First-principles data

Si2CGe [R3m, No. 160], P_Ge defect, 1-in-7 replacement / DFT (PBEsol) / electronic density of states near the Fermi level (within about 0.4 eV) 0.214 states/eV per atom
β-Ge3N4 [P63/m], C substituting for N (site 1 of 2), 1 in 16 / DFT (PBE) / a-axis length 8.137 Å / c 3.127 Å / mean dopant–neighbour distance over the 3 closest atoms 1.905 Å / lattice volume change on a per-atom basis 1.104 %